Within HSE06, the •Si≡Si3 defect near the HfSiO4/Si(001) interface (0.5 Å into the Si from interface 2, the lower (001) face of Si against HfSiO4, total charge 0, reaction: Si• + H2O → Si-OH + H) (remark: one path at one site in one model; the released atom ends up bonded, not free; an end point may not be fully relaxed; the path dips below its start; not checked against measurements) is found to have a reaction energy (negative = exothermic) of -0.17 eV.
an ordinary bond between two Si atoms near the boundary between SiO2 and Si0.75Ge0.25(001) epitaxially strained to Si (1.6 Å into the Si0.75Ge0.25 from interface 1, total charge 0, reaction: Si-Si + H2S → Si-SH + H-Si) was studied in r2SCAN+rVV10 (remark: one path at one site in one model; an end point may not be fully relaxed; the reactants have a lower arrangement; the products have a lower arrangement; not checked against measurements), where its reaction energy (negative = exothermic) equals 1.05 eV.